DFT results

W-site Au in amorphous W36Si14N50 (mean over sites) was studied in PBEsol on r2SCAN geometries (remark: not checked against measurements; a learned potential made the glass; the glass settled further at some sites), where its substitution energy with bulk Au and bulk W as reference states equals 1.29 eV.